crystal & symmetry & method & result \\
\hline
Mg2Pd9Rh & P4/mmm & r²SCAN & magnesium electric field gradient (Vzz) 0.05 ×10²¹ V/m²; quadrupole asymmetry parameter for magnesium 0.00; Mg quadrupolar coupling constant CQ (absolute value) 0.263 MHz; frequency of the uppermost Mg NQR line 0.079 MHz; rhodium electric field gradient (Vzz) -1.24 ×10²¹ V/m²; quadrupole asymmetry parameter for rhodium 0.00 \\
In2Pd8Sn & C2/m & r²SCAN & indium electric field gradient (Vzz) -4.79 ×10²¹ V/m²; quadrupole asymmetry parameter for indium 0.77; In quadrupolar coupling constant CQ (absolute value) 89.4 MHz; frequency of the uppermost In NQR line 14.2 MHz; tin electric field gradient (Vzz) -7.36 ×10²¹ V/m²; quadrupole asymmetry parameter for tin 0.35 \\
Ba4GaIr2O10 & Cmc21 & r²SCAN & gallium electric field gradient (Vzz) -4.49 ×10²¹ V/m²; quadrupole asymmetry parameter for gallium 0.26; Ga quadrupolar coupling constant CQ (absolute value) 18.6 MHz; frequency of the uppermost Ga NQR line 9.39 MHz \\
Sb4Sc5Te & Immm & r2SCAN+rVV10 & tellurium electric field gradient (Vzz) -2.42 ×10²¹ V/m²; quadrupole asymmetry parameter for tellurium 0.25 \\
InMgY2 & P4/mmm & r²SCAN & yttrium electric field gradient (Vzz) -0.13 ×10²¹ V/m²; quadrupole asymmetry parameter for yttrium 0.00; magnesium electric field gradient (Vzz) 1.06 ×10²¹ V/m²; quadrupole asymmetry parameter for magnesium 0.00; Mg quadrupolar coupling constant CQ (absolute value) 5.12 MHz; frequency of the uppermost Mg NQR line 1.54 MHz \\
Ca2Cd2KSb3 & Pnma & r2SCAN+rVV10 & potassium electric field gradient (Vzz) 2.18 ×10²¹ V/m²; quadrupole asymmetry parameter for potassium 0.74; K quadrupolar coupling constant CQ (absolute value) 3.18 MHz; frequency of the uppermost K NQR line 1.73 MHz \\
Ge2LaSn & P4/mmm & r²SCAN & lanthanum electric field gradient (Vzz) -4.18 ×10²¹ V/m²; quadrupole asymmetry parameter for lanthanum 0.00; La quadrupolar coupling constant CQ (absolute value) 20.8 MHz; frequency of the uppermost La NQR line 4.47 MHz; tin electric field gradient (Vzz) 14.4 ×10²¹ V/m²; quadrupole asymmetry parameter for tin 0.00 \\
HfRb3S8Y3 & R-3m & r2SCAN+rVV10 & hafnium electric field gradient (Vzz) 2.59 ×10²¹ V/m²; quadrupole asymmetry parameter for hafnium 0.00; Hf quadrupolar coupling constant CQ (absolute value) 211 MHz; frequency of the uppermost Hf NQR line 45.3 MHz \\
Sc7Pd2Te2 & Imm2 & r²SCAN & palladium electric field gradient (Vzz) 12.3 ×10²¹ V/m²; quadrupole asymmetry parameter for palladium 0.47; Pd quadrupolar coupling constant CQ (absolute value) 196 MHz; frequency of the uppermost Pd NQR line 56.6 MHz \\
Cs2Po3Ti & Cmcm & r2SCAN+rVV10 & cesium electric field gradient (Vzz) 6.15 ×10²¹ V/m²; quadrupole asymmetry parameter for cesium 0.51; Cs quadrupolar coupling constant CQ (absolute value) 0.510 MHz; frequency of the uppermost Cs NQR line 0.106 MHz; titanium electric field gradient (Vzz) -1.34 ×10²¹ V/m²; quadrupole asymmetry parameter for titanium 0.51 \\
C19H15BiO4S & P-1 & r2SCAN+rVV10 & bismuth electric field gradient (Vzz) 103 ×10²¹ V/m²; quadrupole asymmetry parameter for bismuth 0.71; Bi quadrupolar coupling constant CQ (absolute value) 1047 MHz; frequency of the uppermost Bi NQR line 167 MHz; sulfur electric field gradient (Vzz) -2.63 ×10²¹ V/m²; quadrupole asymmetry parameter for sulfur 0.79 \\
CrMg2O6W & P1 & r2SCAN+U & chromium electric field gradient (Vzz) 2.17 ×10²¹ V/m²; quadrupole asymmetry parameter for chromium 0.26; Cr quadrupolar coupling constant CQ (absolute value) 7.86 MHz; frequency of the uppermost Cr NQR line 3.97 MHz; tungsten electric field gradient (Vzz) 18.3 ×10²¹ V/m²; quadrupole asymmetry parameter for tungsten 0.42 \\